Simulation summary

Within TASK, an O vacancy near the interface of orthorhombic HfO2(100) on amorphous SiO2 (4.6 Å into the amorphous SiO2 from interface 2, at a site bonded to 2 Si) (remark: one site in one model; a metastable level in HSE06; not converged with the cell's size; the same calculation in HSE06 missed its lab check) is found to have a trap energy above the o-HfO2 valence band maximum, +2/+1 transition of 3.37 eV.